{"compound": "Pd7Au", "space_group": "Fm-3m", "system": "Pt replacing Pd (next to 2 Au and 10 Pd), 1 in 28", "method": "r2SCAN+rVV10", "density of states within about 0.4 eV of the Fermi level [states/eV per atom]": 1.452}
{"compound": "rocksalt hafnium mononitride", "space_group": "Fm-3m", "method": "r2SCAN+D3(BJ)", "density of states within about 0.4 eV of the Fermi level [states/eV per atom]": 0.298}
{"compound": "ZrCuGa", "space_group": "Pnma", "method": "HSE06", "density of states within about 0.4 eV of the Fermi level [states/eV per atom]": 0.511}
{"compound": "TiCo2Ni3Al4", "space_group": "P4mm", "system": "Zn substituting for Al (site 2 of 4), 5% Zn", "method": "PBEsol", "density of states within about 0.4 eV of the Fermi level [states/eV per atom]": 0.653, "spin polarisation near the Fermi level [%]": 3.25, "net spin moment of the cell [μB]": 1.733, "largest spin moment on one atom [μB]": 0.219}
{"compound": "TaMo7", "space_group": "P4/mmm", "system": "neutral Mo antisite on the Ta site, 32-atom cell", "method": "r²SCAN", "density of states within about 0.4 eV of the Fermi level [states/eV per atom]": 0.522}
{"compound": "HfNbAg2Ge4", "space_group": "Imma", "method": "HSE06", "density of states within about 0.4 eV of the Fermi level [states/eV per atom]": 0.182}
{"compound": "Zr6CoAs2", "space_group": "P31m", "method": "r²SCAN", "density of states within about 0.4 eV of the Fermi level [states/eV per atom]": 0.802}
{"compound": "ScHfPt4In2", "space_group": "P-6m2", "system": "neutral Hf vacancy, 32-atom cell", "method": "GAM", "density of states within about 0.4 eV of the Fermi level [states/eV per atom]": 0.550}
{"compound": "Gd6BiO12", "space_group": "R-3", "system": "neutral O self-interstitial, 38-atom cell", "method": "PBEsol", "density of states within about 0.4 eV of the Fermi level [states/eV per atom]": 0.254, "spin polarisation near the Fermi level [%]": 94.22, "net spin moment of the cell [μB]": 82, "largest spin moment on one atom [μB]": 6.822}
{"compound": "YFeSi", "space_group": "P4/nmm", "method": "PBEsol", "density of states within about 0.4 eV of the Fermi level [states/eV per atom]": 0.942}
{"compound": "LaMnFeSi2", "space_group": "I-4m2", "system": "neutral Si antisite on the Mn site, 25-atom cell", "method": "PBEsol", "density of states within about 0.4 eV of the Fermi level [states/eV per atom]": 0.777, "spin polarisation near the Fermi level [%]": -18.08, "net spin moment of the cell [μB]": 9.664, "largest spin moment on one atom [μB]": 1.934}
{"compound": "WRu12", "space_group": "Im-3", "system": "Mn replacing Ru, 1 in 24", "method": "HISS", "density of states within about 0.4 eV of the Fermi level [states/eV per atom]": 0.629, "spin polarisation near the Fermi level [%]": 6.03, "net spin moment of the cell [μB]": 0.885, "largest spin moment on one atom [μB]": 4.192}